First-principles data

According to r2SCAN + T-matrix and Boltzmann transport, a vacancy on Si's site in 4H-SiC (P63mc) (4H polytype, quasi-cubic (k) Si site, charge +2, no free-carrier scattering, averaged over directions) (remark: this method missed its lab check on dopants that give free carriers; the defect's scattering is probably a little low; the change in the bonds probably reaches beyond the atoms calculated; rough, as it's largely extrapolated to long waves; rough, as its electronic state depends on the k-points; a lower structure may have been missed; this charge state may not be the stable one; sensitive to a small gap between the defect's levels) has a phonon heat conductivity for 1 × 10²¹ defects per cubic centimeter at 300 K of 48.1 W/mK.